1. amorphous InGaZnO4 of low density (5.24 g/cm³), Zn atom (with a share of the trapped electrons; neighbours O at 1.92, 1.94 and 2.02 Å; nearest metal In at 2.64 Å; 1.94 Å from the defect) at an O vacancy holding one H (charge -1; as H on metal; the missing O was bonded to 1 In, 1 Ga and 1 Zn; nearest metals In at 1.5 Å, Ga at 1.7 Å, Zn at 1.9 Å, Zn at 3.4 Å and Zn at 3.4 Å): r²SCAN (remark: such values missed their lab check; a learned potential made the glass; metals trap two of the electrons, and in HSE06 such forms are almost never as stable as charge +1) ⁶⁷Zn quadrupolar coupling constant C_Q 15.7 MHz, quadrupole asymmetry parameter η 0.72